Formula, System, Theory, Remark, Reacting H–C bond distance at the saddle point [Å], Reacting Ru–O bond distance at the saddle point [Å], Reacting O–H bond distance at the saddle point [Å], Reacting Ru–C bond distance at the saddle point [Å]
a-SiO₂ with a surface OH coverage of 4.1 per nm², "reaction O-H* + Ru(tmm)(CO)3 → O-Ru(CO)3(tmm·H)* (Ru(tmm)(CO)3 = tricarbonyl(trimethylenemethane)ruthenium) at a full inhibitor layer of 1,3-diisopropylimidazol-2-ylidene (bound by IiPr + H* → C9H17N2*; 0.7 per nm²), 1.45 nm² cell", r2SCAN+rVV10, one patch of a glass that a learned potential made; the slab has a lower form, 1.89, 2.77, 0.99, 3.11